Calculated properties

Within r²SCAN with a full core hole, the mean spectrum of 8 random O atoms in amorphous InGaZnO4 generated with a cooling rate of 270 K/ps (non-defective cell, melt-quench realization 1, spectrum broadened by 1 eV, photon energies calibrated using the experimental ZnO peak) (remark: such values missed their lab check; a learned potential made the glass) is found to have an oxygen K-edge photoabsorption onset (defined by σ reaching 0.25 Mb) of 532.00 eV, a centroid energy of the O K-edge absorption spectrum between 528 and 548 eV of 538.46 eV and an energy of the sole O K-edge XANES peak of 534.0 eV.